* amorphous InGaZnO$_4$ (a-InGaZnO$_4$), O atom (bonded to 3 In and 1 Ga; 3.47 Å from the defect) at interstitial H (charge +1; as a hydroxyl; nearest metals In at 2.5 Å, In at 2.7 Å, Ga at 2.7 Å, Ga at 2.9 Å and In at 3.1 Å): r²SCAN (remark: such values missed their lab check; a learned potential made the glass) ¹⁷O quadrupolar coupling constant C_Q -2.48 MHz, electric field gradient asymmetry parameter 0.71
* amorphous In-Ga-Zn oxide (In:Ga:Zn = 2:1:1), O atom (bonded to 4 In; 2.86 Å from the defect) at an O vacancy holding two H (charge +2; as one H on metal and a hydroxyl; the missing O was bonded to 2 In and 2 Zn; nearest metals Zn at 1.9 Å, In at 2.2 Å, In at 2.2 Å, Zn at 2.6 Å and Zn at 3.5 Å): r²SCAN (remark: such values missed their lab check; a learned potential made the glass; the sign means little, as η is near 1) ¹⁷O quadrupolar coupling constant C_Q 2.06 MHz, electric field gradient asymmetry parameter 1
* amorphous oxide of In and Ga in the atomic ratio 1:5, O atom (bonded to 3 Ga at 1.83 to 1.93 Å), defect-free, quenched sample 1: r²SCAN (remark: such values missed their lab check; a learned potential made the glass) ¹⁷O quadrupolar coupling constant C_Q 4.41 MHz, electric field gradient asymmetry parameter 0.34
* amorphous phase of In-Ga-Zn-O with 4:2:3 cation stoichiometry, O atom (bonded to 2 In and 2 Ga; 3.20 Å from the defect) at an O vacancy holding one H (charge -1; as H on metal; the missing O was bonded to 1 In, 1 Ga and 2 Zn; nearest metals In at 1.4 Å, In at 2.1 Å, In at 2.1 Å, Zn at 3.0 Å and Ga at 3.4 Å): HSE06 on r²SCAN geometries (remark: such values missed their lab check; a learned potential made the glass; metals trap two of the electrons, and in HSE06 such forms are almost never as stable as charge +1) ¹⁷O quadrupolar coupling constant C_Q 2.37 MHz
* amorphous phase of In-Ga-Zn-O with 2:3:1 cation stoichiometry, O atom (neighbours Ga at 1.84 Å (which has 4 O), Ga at 1.84 Å (4 O), Zn at 2.21 Å (4 O); 2.7 Å from the defect) at an O vacancy holding one H (charge +1; as H on metal; the missing O was bonded to 1 In and 2 Ga; nearest metals Ga at 2.0 Å, In at 2.0 Å, Ga at 2.4 Å, Ga at 3.5 Å and Zn at 3.5 Å): HSE06 on r²SCAN geometries (remark: such values missed their lab check; a learned potential made the glass) ¹⁷O quadrupolar coupling constant C_Q 4.97 MHz, electric field gradient asymmetry parameter 0.58
* amorphous In-Zn oxide (In:Zn = 1:3), O atom (bonded to 1 In and 3 Zn; 3.98 Å from the defect) at interstitial H (charge -1; as a hydroxyl; nearest metals Zn at 2.6 Å, In at 2.7 Å, In at 2.8 Å, Zn at 2.9 Å and Zn at 2.9 Å): r²SCAN (remark: such values missed their lab check; a learned potential made the glass; it may ionize in a larger cell; metals trap two of the electrons, and in HSE06 such forms are almost never as stable as charge +1) ¹⁷O quadrupolar coupling constant C_Q -1.85 MHz, electric field gradient asymmetry parameter 0.81
* amorphous In-Ga-Zn oxide (In:Ga:Zn = 1:3:6), O atom (bonded to 1 Ga and 3 Zn; 2.74 Å from the defect) at an O vacancy holding one H (charge -1; as H on metal; the missing O was bonded to 1 Ga and 2 Zn; nearest metals Ga at 1.5 Å, Zn at 1.7 Å, Zn at 1.8 Å, Zn at 2.7 Å and Ga at 3.3 Å): HSE06 on r²SCAN geometries (remark: such values missed their lab check; a learned potential made the glass; metals trap two of the electrons, and in HSE06 such forms are almost never as stable as charge +1) ¹⁷O quadrupolar coupling constant C_Q 2.33 MHz
* amorphous oxide of In and Zn in the atomic ratio 1:2, O atom (neighbours In at 2.09 Å (which has 5 O), In at 2.10 Å (6 O), Zn at 2.15 Å (5 O), Zn at 2.15 Å (4 O); 2.5 Å from the defect) at interstitial H (charge -1; as H on metal; nearest metals Zn at 1.7 Å, Zn at 1.7 Å, Zn at 1.8 Å, Zn at 2.8 Å and In at 3.2 Å): r²SCAN (remark: such values missed their lab check; a learned potential made the glass; it may ionize in a larger cell; usually not the lowest form at this charge) ¹⁷O quadrupolar coupling constant C_Q -3.68 MHz, electric field gradient asymmetry parameter 0.23